Calculated properties

crystal & space group & case & functional & result \\
\hline
Bi$_{2.571}$Sb$_{1.429}$GeTe$_7$ & #164 & statistically disordered mixed crystal & HSE06 & E$_c$(L) − E$_{VBM}$ 0.99 eV; separation between the VBM and the conduction-band edge close to wave vector (0.34, 0, 0.32) 1.04 eV; separation between the VBM and the conduction-band edge close to wave vector (0, 0.15, 0.13) 1.08 eV \\
α-quartz GeO$_2$ & - & F$_{\mathrm{O}}$–F$_{\mathrm{O}}$ pair & HSE06 & binding energy E$_b$ (> 0 is attractive) for Fermi level at the host's own trapped hole's level -0.36 eV; binding energy E$_b$ (> 0 is attractive) for E$_F$ at midgap -0.36 eV; binding energy E$_b$ (> 0 is attractive) for E$_F$ at the CBM -0.38 eV; binding energy E$_b$ (> 0 is attractive) for neutral pair from neutral constituents 2.74 eV \\